Computed values

MgSc₂O (No. 166) was studied in DFT (r2SCAN), where its ρph(300 K) along the best-conducting direction (r2SCAN) equals 46.08 micro-ohm cm.
Ba₂NF (No. 166) (temperature: 300, carriers: electrons, doping: 19) was studied in AMSET in r²SCAN with spin-orbit coupling, where its n-type carrier mobility at room temperature computed with AMSET equals 18 cm2/V·s, its n-type Seebeck coefficient S (10¹⁹ cm⁻³, 300 K, AMSET) equals -270 uV/K and its AMSET-calculated power factor (PF) at room temperature, maximised over electron concentration equals 19.2 μW/(cm K²).
Within DFT (r2SCAN), rock-salt BiLa is found to have a crystallographic density Dx of 7.82 g/cm3, an energy relative to competing phases of -269 meV atom⁻¹, a cohesive energy of 4.42 eV atom⁻¹ and a total DOS at the Fermi energy of 0.07 per eV per atom.
Within DFT (r2SCAN), theta-Al₂O₃ is found to have a static εr of 8.3. Experiment gives Al2O3 (R-3c) a static permittivity of 9 (ceramic, 95% density).
The (111) surface of ScRhGa3 (Pm-3m) was studied in DFT (r2SCAN), where its workfunction equals 3.58 eV.
In₄Mg₄Nd₃ (No. 71) was studied in DFT (r2SCAN), where its product λ⟨ω²⟩ of EPC constant and mean square phonon frequency equals 45 meV² and its α²F-weighted log-average phonon energy from r2SCAN, including any correction for SOC equals 11.4 meV.
Within DFT (r2SCAN), Bi₂K₄O₅ (No. 2) is found to have a modulus of elasticity in shear of 17 GPa and a modulus of elasticity of 43 GPa.
Within r²SCANh, bixbyite Nd₂O₃ (remark: 4f levels left out) is found to have a calculated Eg of 4.93 eV. Measurements on Nd2O3 (C-form, Ia-3) find an optical gap of 4.0 eV (film, 298 K, UV absorption edge).
cristobalite-type BPO₄ was studied in r²SCAN+rVV10, where its lowest zone-center optical phonon frequency equals 249 cm⁻¹ and its maximum phonon frequency ω_max at Γ (with NAC) equals 1274 cm⁻¹.
Within DFT (r2SCAN), the (211) surface plane of tetragonal Fe₂B (No. 140) is found to have a surface energy γ of 2.64 J/m^2.
Within r²SCAN+D4, tetradymite (Bi₂Te₂S) is found to have a modulus of elasticity in shear of 17 GPa and a modulus of elasticity of 42 GPa.
Within DFT (PBEsol), perovskite CrCaO₃ is found to have a crystallographic density Dx of 4.56 g/cm3, an energy relative to competing phases of -13 meV atom⁻¹ and a total DOS at the Fermi energy of 0.59 per eV per atom.
Ge2Te3 (P-31m) was studied in vdW-DF3-opt2, where its crystallographic density Dx equals 5.99 g/cm3, its energy relative to competing phases equals 53 meV atom⁻¹ and its total DOS at the Fermi energy equals 0.43 per eV per atom.
Within DFT (r2SCAN), the (010) surface plane of Ti₂HfC (No. 65) is found to have a workfunction of 3.19 eV.
The (010) surface plane of W₂SnO₈ (No. 13) was studied in DFT (r2SCAN), where its ionization potential (IP) equals 9.25 eV.
Within DFT (r2SCAN), Ag3VO4 (C2/c) is found to have a net spin moment of 0.00 μ_B/atom.